Simulation summary

When ScZrNb4Cu3 (space group P4/nmm) is calculated with r²SCAN, the theoretical density is 7.68 g/cm³, the formation energy ΔEcp relative to the most competing phases is 20 meV atom⁻¹, the cohesive energy is 5.32 eV per atom and the Fermi-level density of states is 0.88 per eV per atom.
We ran r2SCAN+rVV10 on GePo (space group P2₁3, No. 198) and found that its theoretical density is 7.94 g/cm³, its formation energy ΔEcp relative to the most competing phases is 120 meV atom⁻¹ and its cohesive energy is 3.14 eV per atom.
When KB3Se5 (space group P21212) is calculated with r²SCAN, the theoretical density is 3.46 g/cm³, the formation energy ΔEcp relative to the most competing phases is 36 meV atom⁻¹ and the cohesive energy is 4.00 eV per atom.
We ran r2SCAN+rVV10 on Zn4Te3Se (space group P-43m) and found that its theoretical density is 5.62 g/cm³, its formation energy ΔEcp relative to the most competing phases is 17 meV atom⁻¹ and its cohesive energy is 2.69 eV per atom.
When BiSb3Te6 (space group C2/m) is calculated with r2SCAN+rVV10, the theoretical density is 6.65 g/cm³, the formation energy ΔEcp relative to the most competing phases is 1 meV atom⁻¹ and the cohesive energy is 2.76 eV per atom.
When ZnIn2SiN4 (space group Pc) is calculated with r²SCAN, the theoretical density is 6.21 g/cm³, the formation energy ΔEcp relative to the most competing phases is 29 meV atom⁻¹ and the cohesive energy is 4.27 eV per atom.
When GaZn₂Y (space group Cmcm, No. 63) is calculated with r²SCAN, the theoretical density is 6.36 g/cm³, the formation energy ΔEcp relative to the most competing phases is 31 meV atom⁻¹, the cohesive energy is 2.99 eV per atom and the Fermi-level density of states is 0.42 per eV per atom.
When LiCm₇O₁₂ (space group R3̄, No. 148) is calculated with r²SCAN, the theoretical density is 10.97 g/cm³, the formation energy ΔEcp relative to the most competing phases is 10 meV atom⁻¹, the cohesive energy is 6.36 eV per atom and the Fermi-level density of states is 0.59 per eV per atom.
We ran r2SCAN+U on HfCu₂O₃ (space group P6₃/mcm, No. 193) and found that its theoretical density is 7.37 g/cm³ and its formation energy ΔEcp relative to the most competing phases is 125 meV atom⁻¹.
When Ti₂HfN₃ (space group P3̄m1, No. 164) is calculated with r²SCAN, the theoretical density is 8.55 g/cm³, the formation energy ΔEcp relative to the most competing phases is 37 meV atom⁻¹, the cohesive energy is 6.91 eV per atom and the Fermi-level density of states is 0.36 per eV per atom.
When MoTi₂Zr₃N (space group Fd3̄m, No. 227) is calculated with r²SCAN, the theoretical density is 6.68 g/cm³, the formation energy ΔEcp relative to the most competing phases is 39 meV atom⁻¹, the cohesive energy is 5.89 eV per atom and the Fermi-level density of states is 0.90 per eV per atom.
When ordered Mg₀.₂₅Zn₀.₇₅O (space group P6₃mc, No. 186) is calculated with r²SCAN, the theoretical density is 5.00 g/cm³, the formation energy ΔEcp relative to the most competing phases is 24 meV atom⁻¹ and the cohesive energy is 4.13 eV per atom.
When La₂SrB₁₅H₂ (space group I4/mmm, No. 139) is calculated with r²SCAN, the theoretical density is 4.23 g/cm³, the formation energy ΔEcp relative to the most competing phases is 13 meV atom⁻¹, the cohesive energy is 5.95 eV per atom and the Fermi-level density of states is 0.09 per eV per atom.
We ran r2SCAN+rVV10 on Rb2Tl2PdSn2Te9 (space group Fmmm) and found that its theoretical density is 6.34 g/cm³, its formation energy ΔEcp relative to the most competing phases is 20 meV atom⁻¹ and its cohesive energy is 3.01 eV per atom.
We ran r²SCAN on TiAl₂O₅ (space group P1̄, No. 2) and found that its theoretical density is 3.72 g/cm³, its formation energy ΔEcp relative to the most competing phases is 62 meV atom⁻¹ and its cohesive energy is 6.51 eV per atom. Measurements on TiAl2O5 (phase not stated) find a density of 3.67 g/cm³ (298 K, orthorhombic).
We ran r2SCAN+U on MoLaBa₂O₆ (space group C2/m, No. 12) and found that its theoretical density is 6.29 g/cm³ and its formation energy ΔEcp relative to the most competing phases is 16 meV atom⁻¹.
When Cs₃P₇ (space group R3, No. 146) is calculated with r2SCAN+rVV10, the theoretical density is 2.96 g/cm³ and the cohesive energy is 3.20 eV per atom.
We ran r²SCAN on Al₆Zn₈Cu₃Lu₂ (space group R3̄m, No. 166) and found that its theoretical density is 7.06 g/cm³, its formation energy ΔEcp relative to the most competing phases is 17 meV atom⁻¹, its cohesive energy is 3.11 eV per atom and its Fermi-level density of states is 0.17 per eV per atom.
When GaCo₆W (space group Fm3̄m, No. 225) is calculated with r²SCAN, the theoretical density is 10.93 g/cm³, the formation energy ΔEcp relative to the most competing phases is 182 meV atom⁻¹, the cohesive energy is 4.76 eV per atom and the Fermi-level density of states is 0.52 per eV per atom.
When MgPtBe2 (space group Cmcm) is calculated with PBEsol, the theoretical density is 7.13 g/cm³, the formation energy ΔEcp relative to the most competing phases is 195 meV atom⁻¹ and the Fermi-level density of states is 0.24 per eV per atom.
We ran r²SCAN on Sn₁₈Zn₄Sr₄Ge (space group I4̄3m, No. 217) and found that its theoretical density is 5.76 g/cm³, its formation energy ΔEcp relative to the most competing phases is 55 meV atom⁻¹ and its cohesive energy is 3.00 eV per atom.
We ran r²SCAN on CsCuPTeSe2 (space group P21/c) and found that its theoretical density is 4.56 g/cm³, its formation energy ΔEcp relative to the most competing phases is 29 meV atom⁻¹ and its cohesive energy is 3.10 eV per atom.
When WCuO₄ (space group P1̄, No. 2) is calculated with r2SCAN+U, the theoretical density is 5.96 g/cm³. Experiment gives WCuO4 (distorted wolframite, P-1) a density of 7.79 g/cm³ (single crystal, X-ray density, X-ray diffraction).
We ran r²SCAN on BiMn₂Te (space group I4/mmm, No. 139) and found that its theoretical density is 5.92 g/cm³, its cohesive energy is 2.91 eV per atom and its Fermi-level density of states is 0.313 per eV per atom.